compound & system & theory & remark & result \\
\hline
O vacancy near the interface of a-Al2O3 on ML MoS2 & 2.1 Å into the amorphous Al2O3 from interface 1, total charge 0, reaction: the O vacancy + H2 → 2 H on its cations & RPBE & one path at one site in one model; may include a change elsewhere in the stack; not checked against measurements & E_IS relative to neutral site + H2(g) 0.71 eV; apparent activation energy relative to the separated neutral site and gas-phase H2 1.31 eV; E_FS − E(site⁰) − E(H2, gas) 0.04 eV \\
O vacancy near where Al2O3 meets the cation-terminated (001) face of In0.5Ga0.5As & 1.0 Å into the amorphous Al2O3 from interface 1, the upper cation-terminated (001) face of In0.5Ga0.5As against Al2O3, total charge 0, reaction: the O vacancy + H2 → 2 H on its cations & r²SCAN+rVV10 & one path at one site in one model; not checked against measurements & E_IS relative to neutral site + H2(g) 0.47 eV; apparent activation energy relative to the separated neutral site and gas-phase H2 0.78 eV; E_FS − E(site⁰) − E(H2, gas) -0.89 eV \\
an O vacancy near the interface of amorphous HfO2 on amorphous SiO2 (model 2) & 1.2 Å into the amorphous SiO2 from interface 1, total charge 0, reaction: Si-Si + H2 → Si-H + H-Si & HSE06 & one path at one site in one model; an end point may not be fully relaxed; may include a change elsewhere in the stack; not checked against measurements & E_IS relative to neutral site + H2(g) -0.01 eV; apparent activation energy relative to the separated neutral site and gas-phase H2 2.51 eV \\
regular Si–O bond near the SiO2/Si0.5Ge0.5(001) interface, with the Si0.5Ge0.5 strained to Si & 0.8 Å into the amorphous SiO2 from interface 1, total charge 0, reaction: Si-O + H2 → Si-H + H-O & HSE06 & one path at one site in one model; not checked against measurements & E_IS relative to neutral site + H2(g) 0.03 eV; apparent activation energy relative to the separated neutral site and gas-phase H2 3.02 eV; E_FS − E(site⁰) − E(H2, gas) 2.30 eV \\